Q: What does PBEsol + Landauer transport give for the hcp Os(0001) / fcc Rh(111) junction (listed from the bottom up, strained by up to 0.9%, close-packed rows parallel) (remark: the same calculation in r2SCAN missed its lab check; an idealized interface)?
A: The specific resistance (resistance × area) is 0.440 fΩ m², the ⟨R⟩ for electrons impinging from the bottom Os lead is 31.7 %, the mean electron reflectance for downward incidence from the upper Rh is 54.7 % and the Landauer conductance per unit area is 0.9822 ×10¹⁵ S/m².